TiNbCN [P3m1] by PBE → E_f -0.75 eV atom⁻¹
Ga₃PAs₂ [I-4m2] by PW91 → E_f -0.37 eV atom⁻¹
HfAlB₄ [Pmmm] by PET-OMat-S (machine-learned potential) → E_f -0.45 eV atom⁻¹
SnGe5 [I-4m2] by PET-MAD-S 1.6 (machine-learned potential) → E_f 0.03 eV atom⁻¹